Computed values

Ni20Zn3B6 (Fm-3m) by r²SCAN => shear modulus 90.5 GPa, E-modulus 240 GPa, Poisson's ratio ν 0.33, D_calc 8.49 g/cc, incompressibility K 233 GPa, universal anisotropic index 0.01
Ba2CaRuO6 (Fm-3m) by r²SCAN => maximum oxygen nuclear quadrupole resonance (NQR) frequency 0.686 MHz
Pt3Pd12Ru (P4/mmm, tetragonal) by r²SCAN => density of states at the Fermi energy including spin-orbit interaction 1.33 per eV per atom
UTlCl6 (C2/m, monoclinic) by r2SCAN+rVV10 shifted to the HSE06 gap => refractive index for 589 nm light polarised parallel to the b-axis 1.93, n at 589 nm along the indicatrix axis 10° from the crystallographic c axis 1.94, index of refraction at 589 nm approximately perpendicular to the bc-plane 1.95
ZrHfSc3 (C2/m, monoclinic) by r²SCAN => ΔHf 0.06 eV atom⁻¹
RuNi3La2Si4 (P-4m2, tetragonal) by r²SCAN => electric field gradient Vzz at La 2.15 ×10²¹ V/m², asymmetry parameter of the electric field gradient at La 0.91, La quadrupolar coupling magnitude 10.7 MHz, maximum lanthanum nuclear quadrupole resonance (NQR) frequency 2.09 MHz, electric field gradient Vzz at Ru -0.77 ×10²¹ V/m², asymmetry parameter of the electric field gradient at Ru 0.00
Ga5Ir6Ni (Immm, orthorhombic) by r²SCAN => magnetic moment per atom 0.14 μ_B/atom
HfCuSiAs (P4/nmm) by r²SCAN => absorption cross section per unit volume of a small sphere in water from 400 to 700 nm 11 μm²/μm³, absorption cross section per unit volume of a small sphere in water from 700 to 1350 nm 5.4 μm²/μm³